DFT results

formula  system  functional  remark  thermochemical threshold Eth(0 K) [eV]
gas-phase dissociative ionization e⁻ + GeHEt2 → GeHEt + C2H5⁺ + 2 e⁻  -  r²SCAN-D4//ωB97X-D3(BJ)  not checked against measurements  10.24
gas-phase ion-pair formation e⁻ + BMe2Cl → BMeCl⁺ + CH3⁻ + e⁻  -  PBE0-D3(BJ)//ωB97X-D3(BJ)  not checked against measurements  11.19
gas-phase dissociative ionization e⁻ + ScMe2(OH) → ScMe(OH) + CH3⁺ + 2 e⁻  -  CCSD(T)//ωB97X-D3(BJ)  not checked against measurements  12.84
NbI4⁺ formation from gas-phase NbI5 (e⁻ + NbI5 → NbI4⁺ + I + 2e⁻)  -  ωB97M-V//ωB97X-D3(BJ)  not checked against measurements  8.44
gas-phase dissociative ionization e⁻ + Si(NMe2)2(OMe) → Si(NMe2)(OMe)⁺ + NMe2 + 2 e⁻  -  B2GP-PLYP-D3(BJ)//ωB97X-D3(BJ)  not checked against measurements  9.82
dissociation of an isolated B2Cl4 molecule into BCl2BCl and Cl⁻ upon capture of a free electron  parent molecule: diboron tetrachloride  B2GP-PLYP-D3(BJ)//ωB97X-D3(BJ)  not checked against measurements  1.18
the gas-phase dissociative electron attachment e⁻ + SbCl2(SMe) → SbCl(SMe)⁻ + Cl  -  B2GP-PLYP-D3(BJ)//ωB97X-D3(BJ)  not checked against measurements  1.53
the gas-phase dissociative ionization e⁻ + SiHI → SiH + I⁺ + 2 e⁻  -  CCSD(T)//ωB97X-D3(BJ)  not checked against measurements  13.20
dissociation of an isolated RuHCl3 molecule into RuHCl2 and Cl⁻ upon capture of a free electron  -  CCSD(T)//ωB97X-D3(BJ)  not checked against measurements; some of this molecule's thresholds have a large triples correction; a ground state's spin is unsure  -1.09
ion-pair dissociation of gaseous As(OH) into As⁺ and OH⁻ by electron impact  -  CCSD(T)//ωB97X-D3(BJ)  not checked against measurements; an atom's spin-orbit lowering may be too small  11.14
dissociative ionization of gaseous CoH(CO) to CoH⁺ + CO + 2e⁻ by electron impact  -  B2GP-PLYP-D3(BJ)//ωB97X-D3(BJ)  not checked against measurements  9.85
gas-phase dissociative electron attachment e⁻ + HfEt(NMe2)3 → Hf(NMe2)3⁻ + C2H5  -  ωB97M-V//ωB97X-D3(BJ)  not checked against measurements  3.18
F atom elimination from SeO2F upon gas-phase electron capture to leave the SeO2⁻ anion  -  PBE0-D3(BJ)//ωB97X-D3(BJ)  not checked against measurements  -0.07
gas-phase ion-pair formation e⁻ + GeMe3(OCH2CF3) → GeMe3⁺ + OCH2CF3⁻ + e⁻  -  r²SCAN-D4//ωB97X-D3(BJ)  not checked against measurements  7.93
the gas-phase dissociative ionization e⁻ + HfCl2(OH)2 → HfCl2(OH) + OH⁺ + 2 e⁻  -  PBE0-D3(BJ)//ωB97X-D3(BJ)  not checked against measurements  18.54
reaction C2F5Br(g) + e⁻ → CF2Br(g) + CF3⁻(g)  parent molecule: bromopentafluoroethane  PBE0-D3(BJ)//ωB97X-D3(BJ)  not checked against measurements  2.18
gas-phase dissociative electron attachment e⁻ + BCl2(NEt2) → BCl(NEt2) + Cl⁻  -  r²SCAN-D4//ωB97X-D3(BJ)  not checked against measurements  1.45
electron-induced heterolytic cleavage CFClI → CFCl⁺ + I⁻ in the gas phase  -  r²SCAN-D4//ωB97X-D3(BJ)  not checked against measurements  8.36
PF3⁺ + Mo(PF3)3 + 2e⁻ fragmentation channel of gas-phase Mo(PF3)4 under electron impact  -  PBE0-D3(BJ)//ωB97X-D3(BJ)  not checked against measurements  12.77
gas-phase dissociative ionization e⁻ + AlMe2(hfac) → AlMe(hfac)⁺ + CH3 + 2 e⁻  hfac: hexafluoroacetylacetonato  PBE0-D3(BJ)//ωB97X-D3(BJ)  not checked against measurements  9.50
the gas-phase ion-pair formation e⁻ + FeI → Fe⁺ + I⁻ + e⁻  -  CCSD(T)//ωB97X-D3(BJ)  not checked against measurements; a ground state's spin is unsure  7.03
gas-phase dissociative ionization e⁻ + BH3(NCMe) → BH3 + MeCN⁺ + 2 e⁻  NCMe: acetonitrile  r²SCAN-D4//ωB97X-D3(BJ)  not checked against measurements  12.72
electron-induced heterolytic cleavage WO2Cl2 → WO2Cl⁺ + Cl⁻ in the gas phase  -  B2GP-PLYP-D3(BJ)//ωB97X-D3(BJ)  not checked against measurements  10.48
gas-phase dissociative ionization e⁻ + SbH2(iPr) → SbH(iPr) + H⁺ + 2 e⁻  -  PBE0-D3(BJ)//ωB97X-D3(BJ)  not checked against measurements  16.35
TaH2F⁺ formation from gas-phase TaH2F2 (e⁻ + TaH2F2 → TaH2F⁺ + F + 2e⁻)  -  B2GP-PLYP-D3(BJ)//ωB97X-D3(BJ)  not checked against measurements  14.55
the gas-phase ion-pair formation e⁻ + Ru(PMe3) → Ru⁻ + PMe3⁺ + e⁻  -  ωB97M-V//ωB97X-D3(BJ)  not checked against measurements; an atom's spin-orbit lowering may be too small  8.46
gas-phase dissociative electron attachment e⁻ + SiCl3(OMe) → SiCl2(OMe) + Cl⁻  -  PBE0-D3(BJ)//ωB97X-D3(BJ)  not checked against measurements  1.18
gas-phase dissociative ionization e⁻ + CuCp(NH3) → CuCp⁺ + NH3 + 2 e⁻  -  r²SCAN-D4//ωB97X-D3(BJ)  not checked against measurements  9.01
gas-phase dissociative electron attachment e⁻ + HfBr(NMe2)2 → Hf(NMe2)2 + Br⁻  -  B2GP-PLYP-D3(BJ)//ωB97X-D3(BJ)  not checked against measurements  1.35
gas-phase dissociative electron attachment e⁻ + ZnEt2(py) → ZnEt(py) + C2H5⁻  py: pyridine  r²SCAN-D4//ωB97X-D3(BJ)  not checked against measurements  2.83
OH⁺ + SiH3 + 2e⁻ fragmentation channel of gas-phase SiH3(OH) under electron impact  -  PBE0-D3(BJ)//ωB97X-D3(BJ)  not checked against measurements  17.96
the gas-phase ion-pair formation e⁻ + SeHPh → SeH⁻ + Ph⁺ + e⁻  -  r²SCAN-D4//ωB97X-D3(BJ)  not checked against measurements  9.14